Calculated properties

bare Ru(0001), C atom (bonded to O and Co) of intact adsorbed Co(CO)3(NO), coverage 0.99 per nm² by r²SCAN ΔSCF on r²SCAN+rVV10 geometries (remark: its lab check passed, but had no case like this; partly dissociated, with a bond stretched by over 18%) => BE(C 1s) relative to the Fermi edge with single-line experimental calibration 285.87 eV